First-principles data

intermetallic Nb2Co2GaBi (No. 122), neutral antisite niobium on the gallium sublattice (NbGa), 24-atom cell, from the pure elements | GAM (remark: doubtful: it includes the strain energy of another functional's geometry) | formation energy: 3.66 eV
intermetallic Ti4RhCo (No. 123), neutral rhodium monovacancy (VRh), 24-atom cell | optPBE-vdW (remark: doubtful: the run may have ended in a false, metastable or unconverged electronic or spin state) | net magnetic moment of the simulation cell (spin only): 0.002 Bohr magnetons | maximum site-projected spin moment: 0.001 Bohr magnetons
Sr4Bi2Sb (strontium bismuth antimonide) (No. 122), neutral antimony monovacancy (VSb), 28-atom cell, from the pure elements | TM (remark: doubtful: it includes the strain energy of another functional's geometry) | formation energy: 1.04 eV
La2PdAs (lanthanum palladium arsenide) (No. 63) | PET-OMat-S (machine-learned potential) | formation energy per atom: -1.15 eV per atom